formula; case; functional; remark; result
amorphous multicomponent oxide with In, Ga and Zn cations in a mole ratio of 1:1:4; "Zn atom (bonded to 4 O and 1 H; to 5 O without the defect; 1.95 Å from the defect) at an O vacancy holding one H (charge +1; as H on metal; the missing O was bonded to 1 In, 1 Ga and 1 Zn; nearest metals In at 1.8 Å, Zn at 2.5 Å, Ga at 2.6 Å, In at 3.2 Å and Zn at 3.4 Å)"; LAK on r2SCAN geometries; "such values missed their lab check; a learned potential made the glass"; QCC C_Q for Zn-67 -15.0 MHz
amorphous In-Ga-Zn oxide (In:Ga:Zn = 2:1:2); Zn atom (bonded to 4 O at 1.94 to 2.08 Å), defect-free, quenched sample 4; LAK on r2SCAN geometries; "such values missed their lab check; a learned potential made the glass"; QCC C_Q for Zn-67 -25.2 MHz
amorphous InGaZnO4; "Zn atom (neighbours O at 1.86, 1.92 and 2.14 Å; H at 1.70 Å; nearest metal In at 2.97 Å; 1.7 Å from the defect) at an O vacancy holding one H (charge +1; as H on metal; the missing O was bonded to 1 In and 3 Zn; nearest metals Zn at 1.8 Å, Zn at 2.0 Å, In at 2.2 Å, Zn at 2.6 Å and Ga at 3.3 Å)"; r2SCAN meta-GGA; "such values missed their lab check; a learned potential made the glass"; "QCC C_Q for Zn-67 28.4 MHz; electric field gradient asymmetry parameter 0.34"
amorphous multicomponent oxide with In, Ga and Zn cations in a mole ratio of 1:3:6; "Zn atom (bonded to 4 O; 3.92 Å from the defect) at an O vacancy holding one H (charge -1; as H on metal; the missing O was bonded to 1 Ga and 3 Zn; nearest metals Zn at 1.4 Å, Zn at 1.4 Å, Zn at 1.6 Å, Zn at 3.4 Å and Zn at 3.4 Å)"; LAK on r2SCAN geometries; "such values missed their lab check; a learned potential made the glass; metals trap two of the electrons, and in HSE06 such forms are almost never as stable as charge +1"; QCC C_Q for Zn-67 -19.0 MHz
amorphous multicomponent oxide with In, Ga and Zn cations in a mole ratio of 4:2:3; Zn atom (bonded to 4 O at 1.98 to 2.06 Å), defect-free, melt-quenched sample 1; r2SCAN meta-GGA; "such values missed their lab check; a learned potential made the glass"; "QCC C_Q for Zn-67 -12.0 MHz; electric field gradient asymmetry parameter 0.82"
amorphous ternary oxide containing indium and zinc in a mole ratio of 1 to 1; "Zn atom (bonded to 4 O; 2.66 Å from the defect) at interstitial H (charge -1; as a hydroxyl; nearest metals Zn at 2.7 Å, In at 2.7 Å, In at 2.8 Å, Zn at 2.8 Å and In at 3.0 Å)"; LAK on r2SCAN geometries; "such values missed their lab check; a learned potential made the glass; it may ionize in a larger cell; metals trap two of the electrons, and in HSE06 such forms are almost never as stable as charge +1; includes a lasting rearrangement of the glass; the sign means little, as η is near 1"; QCC C_Q for Zn-67 26.7 MHz
amorphous multicomponent oxide with In, Ga and Zn cations in a mole ratio of 1:1:2; "Zn atom (neighbours O at 1.82, 1.89 and 1.95 Å; nearest metal Zn at 2.68 Å; 3.0 Å from the defect) at an O vacancy (charge +2; the missing O was bonded to 2 In and 2 Zn; nearest metals Zn at 2.0 Å, In at 2.4 Å, In at 2.4 Å, Zn at 3.0 Å and Ga at 3.4 Å)"; LAK on r2SCAN geometries; "such values missed their lab check; a learned potential made the glass; includes a lasting rearrangement of the glass"; "QCC C_Q for Zn-67 55.2 MHz; electric field gradient asymmetry parameter 0.47"
amorphous ternary oxide containing gallium and zinc in a mole ratio of 1 to 5; "Zn atom (bonded to 4 O; 3.18 Å from the defect) at interstitial H (charge -1; as H on metal; nearest metals Zn at 1.6 Å, Zn at 1.7 Å, Zn at 3.2 Å, Zn at 3.2 Å and Zn at 3.2 Å)"; HSE06 on r2SCAN geometries; "such values missed their lab check; a learned potential made the glass; usually not the lowest form at this charge"; QCC C_Q for Zn-67 -24.2 MHz
amorphous ternary oxide containing indium and zinc in a mole ratio of 1 to 3; "Zn atom (bonded to 4 O; 3.27 Å from the defect) at interstitial H (charge -1; as a hydroxyl; nearest metals In at 2.3 Å, Zn at 2.4 Å, Zn at 2.6 Å, In at 2.7 Å and Zn at 2.7 Å)"; LAK on r2SCAN geometries; "such values missed their lab check; a learned potential made the glass; it may ionize in a larger cell; metals trap two of the electrons, and in HSE06 such forms are almost never as stable as charge +1"; QCC C_Q for Zn-67 -14.6 MHz
amorphous multicomponent oxide with In, Ga and Zn cations in a mole ratio of 1:3:2; Zn atom (bonded to 4 O at 1.88 to 2.07 Å), defect-free, melt-quenched sample 5; r2SCAN with semicore states; "such values missed their lab check; a learned potential made the glass; the sign means little, as η is near 1"; QCC C_Q for Zn-67 -32.7 MHz
amorphous ternary oxide containing gallium and zinc in a mole ratio of 2 to 1; Zn atom (bonded to 5 O at 1.99 to 2.16 Å), defect-free, melt-quenched sample 1; HSE06 on r2SCAN geometries; "such values missed their lab check; a learned potential made the glass"; QCC C_Q for Zn-67 17.8 MHz
amorphous multicomponent oxide with In, Ga and Zn cations in a mole ratio of 5:1:6; "Zn atom (bonded to 5 O; to 4 O without the defect; 3.63 Å from the defect) at an O vacancy holding one H (charge -1; as H on metal; the missing O was bonded to 2 In and 2 Zn; nearest metals In at 1.6 Å, In at 1.9 Å, In at 2.5 Å, Zn at 2.5 Å and Zn at 2.8 Å)"; HSE06 on r2SCAN geometries; "such values missed their lab check; a learned potential made the glass; it may ionize in a larger cell; metals trap two of the electrons, and in HSE06 such forms are almost never as stable as charge +1; includes a lasting rearrangement of the glass; the sign means little, as η is near 1"; QCC C_Q for Zn-67 -13.5 MHz
amorphous multicomponent oxide with In, Ga and Zn cations in a mole ratio of 3:1:2; "Zn atom (bonded to 4 O; 3.67 Å from the defect) at interstitial H (charge -1; as a hydroxyl; nearest metals Zn at 2.4 Å, Zn at 2.4 Å, Zn at 2.5 Å, In at 2.8 Å and In at 2.9 Å)"; r2SCAN meta-GGA; "such values missed their lab check; a learned potential made the glass; metals trap two of the electrons, and in HSE06 such forms are almost never as stable as charge +1; the sign means little, as η is near 1"; "QCC C_Q for Zn-67 -9.0 MHz; electric field gradient asymmetry parameter 0.94"
amorphous multicomponent oxide with In, Ga and Zn cations in a mole ratio of 4:1:1; "Zn atom (bonded to 4 O; 3.24 Å from the defect) at an O vacancy holding two H (charge +2; as one H on metal and a hydroxyl; the missing O was bonded to 2 In, 1 Ga and 1 Zn; nearest metals In at 1.6 Å, Ga at 2.4 Å, In at 2.5 Å, Zn at 2.8 Å and In at 3.7 Å)"; LAK on r2SCAN geometries; "such values missed their lab check; a learned potential made the glass"; QCC C_Q for Zn-67 34.2 MHz
amorphous multicomponent oxide with In, Ga and Zn cations in a mole ratio of 3:2:1; Zn atom (bonded to 4 O at 1.91 to 2.12 Å), defect-free, melt-quenched sample 1; r2SCAN with semicore states; "such values missed their lab check; a learned potential made the glass"; QCC C_Q for Zn-67 17.5 MHz
amorphous multicomponent oxide with In, Ga and Zn cations in a mole ratio of 2:1:1; "Zn atom (bonded to 4 O; to 5 O without the defect; 3.06 Å from the defect) at interstitial H (charge +1; as a hydroxyl; nearest metals Zn at 2.3 Å, Ga at 2.4 Å, Zn at 2.9 Å, Zn at 3.0 Å and In at 3.0 Å)"; LAK on r2SCAN geometries; "such values missed their lab check; a learned potential made the glass; the structure isn't a minimum in HSE06"; QCC C_Q for Zn-67 -15.0 MHz
amorphous multicomponent oxide with In, Ga and Zn cations in a mole ratio of 3:1:1; "Zn atom (bonded to 4 O; 2.66 Å from the defect) at an O vacancy (charge +2; the missing O was bonded to 1 In and 2 Ga; nearest metals Ga at 2.0 Å, In at 2.1 Å, Ga at 2.3 Å, Zn at 2.7 Å and In at 3.4 Å)"; LAK on r2SCAN geometries; "such values missed their lab check; a learned potential made the glass"; QCC C_Q for Zn-67 -15.2 MHz
amorphous ternary oxide containing gallium and zinc in a mole ratio of 5 to 1; Zn atom (bonded to 5 O at 1.95 to 2.18 Å), defect-free, melt-quenched sample 1; HSE06 on r2SCAN geometries; "such values missed their lab check; a learned potential made the glass"; QCC C_Q for Zn-67 21.4 MHz
amorphous multicomponent oxide with In, Ga and Zn cations in a mole ratio of 2:3:1; Zn atom (bonded to 4 O at 1.92 to 2.24 Å), defect-free, melt-quenched sample 2; r2SCAN meta-GGA; "such values missed their lab check; a learned potential made the glass"; "QCC C_Q for Zn-67 29.0 MHz; electric field gradient asymmetry parameter 0.53"
amorphous In-Zn oxide (In:Zn = 1:5); "Zn atom (bonded to 4 O; 2.82 Å from the defect) at interstitial H (charge -1; as a hydroxyl; nearest metals Zn at 2.4 Å, Zn at 2.4 Å, Zn at 2.6 Å, Zn at 2.8 Å and Zn at 2.9 Å)"; LAK on r2SCAN geometries; "such values missed their lab check; a learned potential made the glass; it may ionize in a larger cell; metals trap two of the electrons, and in HSE06 such forms are almost never as stable as charge +1; includes a lasting rearrangement of the glass"; QCC C_Q for Zn-67 10.6 MHz
amorphous multicomponent oxide with In, Ga and Zn cations in a mole ratio of 5:1:3; Zn atom (bonded to 4 O at 1.91 to 2.31 Å), defect-free, melt-quenched sample 4; r2SCAN with semicore states; "such values missed their lab check; a learned potential made the glass"; QCC C_Q for Zn-67 36.6 MHz
amorphous ternary oxide containing indium and zinc in a mole ratio of 2 to 1; "Zn atom (bonded to 4 O; 3.75 Å from the defect) at an O vacancy holding one H (charge +1; as H on metal; the missing O was bonded to 3 In and 1 Zn; nearest metals Zn at 2.2 Å, In at 2.2 Å, In at 2.3 Å, In at 2.3 Å and Zn at 3.4 Å)"; r2SCAN meta-GGA; "such values missed their lab check; a learned potential made the glass"; "QCC C_Q for Zn-67 15.6 MHz; electric field gradient asymmetry parameter 0.55"